DFT results

1. bare anatase TiO2(101), intact adsorbed aniline, coverage 0.86 per nm²: r2SCAN on r2SCAN+rVV10 geometries shift of the vacuum level by the adsorbate (relative to the adsorbate-free surface) -0.78 eV
2. AlN(10-10), with one OH on each top Al and one H on each top N, reacted WF6 (turned into F6OW (with O from the slab, on Al)), coverage 1.08 per nm²: r2SCAN on r2SCAN+rVV10 geometries (remark: the surface is metastable, as it has a lower form; other products may be lower) shift of the vacuum level by the adsorbate (relative to the adsorbate-free surface) 0.84 eV
3. bare a-Al2O3 surface, intact adsorbed RuCp2, at a coverage of 0.90/nm²: r2SCAN on r2SCAN+rVV10 geometries (remark: one small patch, and a learned potential made the glass; a bond of the surface opens) shift of the vacuum level by the adsorbate (relative to the adsorbate-free surface) -2.32 eV
4. hydroxylated rutile SnO2(110), 4.7 OH_t and 4.7 OH_b per nm², adsorbed product of the step O-H* + Si2Cl6 → O-Si(SiCl3)Cl2* + HCl (SiCl3 = trichlorosilyl), at a coverage of 0.78/nm²: r2SCAN on r2SCAN+rVV10 geometries (remark: the product may have lower forms) shift of the vacuum level by the adsorbate (relative to the adsorbate-free surface) 0.31 eV
5. aminated monoclinic HfO2(001), with 3.8 bridging NH2 and 3.8 bridging OH per nm², intact adsorbed NH3, coverage 0.95 per nm²: r2SCAN on r2SCAN+rVV10 geometries (remark: the surface is metastable, as it has a lower form) shift of the vacuum level by the adsorbate (relative to the adsorbate-free surface) -0.59 eV
6. pristine (10-10) facet of β-phase Si3N4, reacted AlMe3 (split into CH3Al (on N) and 2 × CH3 (on Si)), at a coverage of 0.76/nm²: r2SCAN on r2SCAN+rVV10 geometries (remark: other products may be lower) shift of the vacuum level by the adsorbate (relative to the adsorbate-free surface) -0.79 eV
7. hydroxylated monoclinic ZrO2(-111), with 4.5 bridging OH per nm², adsorbed product of the step O-H* + O-Zr(C5H5)(NMe2)2* → (O)2Zr(C5H5)(NMe2)* + HNMe2 (earlier: ZrCp(NMe2)3 binds at O-H and loses NMe2 as HNMe2), coverage 0.75 per nm²: r2SCAN on r2SCAN+rVV10 geometries (remark: the product may have lower forms) shift of the vacuum level by the adsorbate (relative to the adsorbate-free surface) 0.07 eV
8. hydroxylated (0001) surface of wurtzite ZnO with 5.6 bridging OH groups per nm², adsorbed product of the step O-H* + SnMe(NMe2)3 → O-SnMe(NMe2)2* + HNMe2, at a coverage of 0.92/nm²: r2SCAN on r2SCAN+rVV10 geometries (remark: the slab has an unscreened polarization field; the product may have lower forms) shift of the vacuum level by the adsorbate (relative to the adsorbate-free surface) 1.05 eV
9. pristine GaAs(110), reacted GaEt3 (split into C4H10Ga (on As) and C2H5 (on Ga)), at a coverage of 0.74/nm²: r2SCAN on r2SCAN+rVV10 geometries (remark: other products may be lower) shift of the vacuum level by the adsorbate (relative to the adsorbate-free surface) -0.47 eV